Calculations on adsorbed OH on Ir(111) with preadsorbed O at 9.7 atoms/nm² (A = 1.03 nm²) with rev-vdW-DF2 (remark: the layer rearranges into a higher form than its reference, and a lower one may exist; the search may have missed a lower arrangement of the layer) yield a shortest bond from adsorbate O to surface Ir of 1.97 Å and a O-H bond length within the adsorbate of 0.98 Å.